Calculated properties

* Fe2Co3PdNi2 [Cmmm]: r2SCAN minimum optical phonon frequency ω_min at the Γ point (imaginary modes negative) 142.7 cm^-1